Computed values

Compound & Symmetry & System & Functional & Cell volume per atom [Å³/atom] \\
\hline
AsGa$_{2}$N & R3m & (0001) biaxial strain, ε = -0.8% & DFT (PBEsol) & 16.5 \\